* L12 Pd3V: DFT (LDA) maximum local spin moment 1.141 Bohr magnetons
* FeSi-type AlPt, Ru replacing Al (Ru_Al), on 1 of 16 sublattice sites: DFT-r2SCAN ΔE_sub 3.68 eV
* Ba8AuIn2 [C2/m]: PET-MAD-S 1.6 (machine-learned potential) formation energy -0.41 eV per atom
* rhombohedral Sn2SrAs2 [R-3m], (11-20) facet, film thickness 8.4 Å: DFT-PBEsol ionization potential (IP) 3.84 eV
* tetragonal Zn5AgSc4 [P4/mmm], (110) facet, film thickness 4.6 Å: DFT-r2SCAN E_vac − E_F 3.84 eV
* trigonal GaCo3Fe2 [P-3m1], (10-10) facet, film thickness 3.4 Å: r2SCAN+rVV10 density of states within about 0.2 eV of the Fermi energy 0.479 states/eV per atom, electron spin polarization in an energy window around E_F -41.15 %, maximum local spin moment 3.166 Bohr magnetons
* orthorhombic Ru2Si [Pnma], Ni replacing Si (Ni_Si), on 1 of 8 sublattice sites: DFT-r2SCAN density of states within about 0.4 eV of the Fermi energy 0.840 states/eV per atom
* NiAs-type TiSe [P6_3/mmc]: DFT-HSE06 calculated band gap E_g 0.00 eV
* rhombohedral InAsF6 [R-3], (11-20) facet, film thickness 15.2 Å: DFT-r2SCAN ionization potential (IP) 7.88 eV
* orthorhombic Zn2Hg3SeTe4 [Imm2], neutral Zn monovacancy (V_Zn) (next to 4 Te), supercell of 30 atoms: DFT-r2SCAN calculated max. energy gap near E_F 0.285 eV, calculated HOMO-LUMO gap 0.000 eV
* rhombohedral AlIn3Sc3N7 [R3m], neutral N monovacancy (V_N) (site 3 of 7), 42-atom cell, chemical potentials of the pure elements: PET-MAD-S 1.6 (machine-learned potential) defect formation energy 4.31 eV
* tetragonal Hf4Si4TeS3 [I4mm]: DFT-PBEsol calculated band gap E_g 0.00 eV
* orthorhombic AlPtLu [Pnma], (100) facet, film thickness 10.0 Å: r2SCAN+SOC E_vac − E_F 2.98 eV
* tetragonal Al12Sr [I4/mmm], neutral Sr monovacancy (V_Sr), 52-atom simulation cell, Al-rich chemical potentials: DFT-PBEsol defect formation energy 1.91 eV
* rhombohedral Sn2Pd3Sc2 [R3m], neutral Sc monovacancy (V_Sc) (11-fold site), 28-atom cell, chemical potentials of the pure elements: PET-OMat-S (machine-learned potential) defect formation energy 2.73 eV
* Fe3Co2Ga [C2/m]: DFT-r2SCAN net spin moment 1.97 Bohr magnetons per atom